Calculated properties

tetragonal Cs₃RbLi₃Te₃ (P4/nmm, #129); r²SCAN+rVV10; modulus of elasticity in shear: 7 GPa; tensile modulus: 18 GPa
monoclinic Ga₃F₈ (C2/m, #12); r2SCAN; electronic contribution to the dielectric constant from r2SCAN: 2.15
cubic Ni₂₀Sn₂GeB₆ (Fm3̄m, #225), (311) surface plane, ISPIN = 1; r2SCAN; E_surf: 2.3 J m⁻²
monoclinic BaInI₃ (P2₁/c, #14); r2SCAN; formation energy per atom: -1.4 eV per atom
hexagonal BaNi₂P₄ (P6₂22, #180), (112̄2) surface plane, ISPIN = 1; r2SCAN; E_surf: 0.7 J m⁻²
rhombohedral Cu₆MnTiSb₆F₄₂ (R3̄, #148); r2SCAN; ρ_calc: 4.08 g/cm3; formation energy ΔE_cp relative to the most competing phases: 59 meV/atom; atomization energy per atom: 3.84 eV per atom
cubic Sc₂RuPt (Fm3̄m, #225), (111) surface plane; r2SCAN; E_surf: 2.1 J m⁻²
Li18CaMg2Hf6Zr6N24 (C2/m); HSE06; theoretical band gap in the presence of spin-orbit coupling: 1.99 eV
orthorhombic MgGaAlO₄ (Imma, #74); HSE06; theoretical direct band gap: 5.47 eV
cubic LaCu₃Ni₄O₁₂ (Im3̄, #204); r2SCAN; formation energy per atom: -1.3 eV per atom
tetragonal MgHf₂ZnAl₈ (I4̄m2, #119); r2SCAN; ρ_calc: 5.44 g/cm3; atomization energy per atom: 3.96 eV per atom; Fermi-level density of states: 0.308 per eV per atom
tetragonal Hg₂Cd₃SeS₄ (I4̄m2, #119), hydrogen interstitial defect (Hᵢ); r²SCAN+rVV10, against HSE06's band edges; ΔE_form(H_i, q = +1) at the VBM: 0.18 eV
monoclinic Li₄HfZrO₆ (C2, #5); HSE06; V/N: 10 A^3/atom
cubic Co₄ZnAl₃ (Im3̄m, #229); r2SCAN; formation energy per atom: -0.4 eV per atom
cubic MgPdS (F4̄3m, #216); HSE06; theoretical band gap: 0.0 eV
orthorhombic Mn₃Bi (Cmcm, #63); r2SCAN; V/N: 19 A^3/atom
orthorhombic CsAcSiO₄ (Pnma, #62); r2SCAN; modulus of elasticity in shear: 23 GPa; tensile modulus: 60 GPa
orthorhombic LiTi₂TaN₄ (Pmma, #51); r2SCAN; V/N: 10 A^3/atom
orthorhombic GdNi₄Al (Cmmm, #65); r2SCAN; formation energy per atom: -0.5 eV per atom
orthorhombic CoRuAlSi (Pmmm, #47); r2SCAN; theoretical band gap: 0.0 eV
GeNb2Te4 (P21/c); r²SCAN+rVV10; V/N: 27 A^3/atom
Tl2CS3 (C2/c), (010) surface; r²SCAN+rVV10; E_surf: 0.3 J m⁻²
A-type La₂O₃, (0001) surface plane; r²SCAN+rVV10; valence band maximum below the vacuum level: 5.7 eV
tetragonal SiSe₂ (I4̄2d, #122), aluminum at the silicon position (AlSi); the study of a defect (r²SCAN, against HSE06's band edges, with one trapped carrier's self-interaction removed); energy of formation of the defect with the Fermi energy at the gap centre, in the growth limit that favours it: -0.18 eV